DFT results

* Ta2Au in Cmme: r²SCAN mass per unit volume 17.35 g/cm³, decomposition energy ΔE<sub>d</sub> (compound minus competing phases) 96 meV/atom, cohesive energy per atom 6.49 eV atom⁻¹, density of states at the Fermi level 0.90 per eV per atom
* K<sub>2</sub>O<sub>9</sub>Si<sub>4</sub> in C2: r2SCAN+rVV10 mass per unit volume 2.36 g/cm³, decomposition energy ΔE<sub>d</sub> (compound minus competing phases) 47 meV/atom, cohesive energy per atom 5.98 eV atom⁻¹ [experiment: K2O9Si4 (phase not stated): density 2.335 g/cm³]
* AcInPd<sub>2</sub> in Pnma: r²SCAN mass per unit volume 9.84 g/cm³, cohesive energy per atom 4.35 eV atom⁻¹, density of states at the Fermi level 0.507 per eV per atom
* PtRhSb in Pnma: GGA-PBEsol mass per unit volume 13.84 g/cm³, density of states at the Fermi level 0.30 per eV per atom
* Ba<sub>11</sub>F<sub>4</sub>S<sub>6</sub>Te<sub>3</sub> in R-3m: r2SCAN+rVV10 mass per unit volume 4.71 g/cm³, decomposition energy ΔE<sub>d</sub> (compound minus competing phases) 42 meV/atom, cohesive energy per atom 5.01 eV atom⁻¹
* F<sub>6</sub>Tl<sub>2</sub>Zr in P-3m1: r²SCAN mass per unit volume 6.54 g/cm³, decomposition energy ΔE<sub>d</sub> (compound minus competing phases) 18 meV/atom, cohesive energy per atom 4.81 eV atom⁻¹
* ordered Cs<sub>0.5</sub>Na<sub>1.5</sub>O in R3m: r²SCAN mass per unit volume 3.37 g/cm³, cohesive energy per atom 2.84 eV atom⁻¹
* brucite-type H<sub>2</sub>O<sub>2</sub>Zn: r2SCAN+rVV10 mass per unit volume 4.18 g/cm³, decomposition energy ΔE<sub>d</sub> (compound minus competing phases) 17 meV/atom, cohesive energy per atom 3.70 eV atom⁻¹ [experiment: density 4 g/cm³ (CdI2 type (C6), high-pressure form, powder, synthesised above 120 kbar at 400 C)]
* PaC in Pmm2: r2SCAN+rVV10 mass per unit volume 11.06 g/cm³, decomposition energy ΔE<sub>d</sub> (compound minus competing phases) 310 meV/atom, cohesive energy per atom 7.56 eV atom⁻¹, density of states at the Fermi level 0.79 per eV per atom
* Ca<sub>3</sub>MgO<sub>9</sub>V<sub>2</sub> in P-3c1: r²SCAN mass per unit volume 3.94 g/cm³, decomposition energy ΔE<sub>d</sub> (compound minus competing phases) 67 meV/atom, cohesive energy per atom 5.85 eV atom⁻¹
* BiCl<sub>2</sub>LuO<sub>2</sub> in P4mm: r²SCAN mass per unit volume 7.74 g/cm³, decomposition energy ΔE<sub>d</sub> (compound minus competing phases) 38 meV/atom, cohesive energy per atom 4.81 eV atom⁻¹
* Sm4N2Se3 in C2/m: r²SCAN mass per unit volume 6.51 g/cm³, decomposition energy ΔE<sub>d</sub> (compound minus competing phases) -31 meV/atom
* NaNb<sub>2</sub>O<sub>4</sub> in Pmm2: r²SCAN mass per unit volume 5.00 g/cm³, cohesive energy per atom 6.18 eV atom⁻¹, density of states at the Fermi level 0.28 per eV per atom
* CaClO<sub>2</sub>Sc in C2/m: r²SCAN mass per unit volume 2.92 g/cm³, decomposition energy ΔE<sub>d</sub> (compound minus competing phases) 21 meV/atom, cohesive energy per atom 6.01 eV atom⁻¹
* Al<sub>5</sub>C<sub>5</sub>Y<sub>2</sub> in P-6m2: GGA-PBEsol mass per unit volume 3.90 g/cm³, density of states at the Fermi level 0.17 per eV per atom
* AlO<sub>8</sub>ReW in P2<sub>1</sub>/m: r²SCAN mass per unit volume 5.47 g/cm³, decomposition energy ΔE<sub>d</sub> (compound minus competing phases) 13 meV/atom, cohesive energy per atom 6.08 eV atom⁻¹